Rh2AgZn3 [Cmmm], neutral Zn vacancy (14-fold site), 24-atom cell | r²SCAN | density of states N(E) averaged over approximately EF ± 0.4 eV: 0.322 states/eV per atom
Cu₂CdGeSe₂Te₂ [Fmm2], Bi-on-Te substitution, 1 out of 8 | MACE-MPA-0 (machine-learned potential) | substitutional energy: 1.0 eV
Ti₃RuZn₂ [P4/mmm], (101)-oriented surface, 8.8-Å-thick slab | HSE | E_vac − EF: 3.8 eV
Pd₅Au₂Te [C2/m], Ag-on-Pd substitution (next to 8 Pd and 4 Te), 1 out of 20 | HSE | substitutional energy: 0.2 eV
NaAuSe2 [P21/c], (010) surface, 16.7 Å film | GGA-PBEsol | ionization potential (IP): 4.6 eV
RuSeTe [P2₁3], (001)-oriented surface, 6.2-Å-thick slab | HSE | ionization potential (IP): 5.4 eV
Cd₆ZnS₄Se₃ [R3m], As-on-S substitution (site 3 of 4), 1 out of 12 | GGA-PBEsol (remark: doubtful: it relaxed to a cell whose proportions differ from the given one's by over 8%) | calculated largest energy gap near the Fermi level: 0.446 eV | calculated energy separation between the highest filled and lowest empty states: 0.000 eV
Zr₂TiSe₃Te₃ [Cm], 2D sheet, 1L | r2SCAN+D3(BJ) | E_vac − EF: 5.1 eV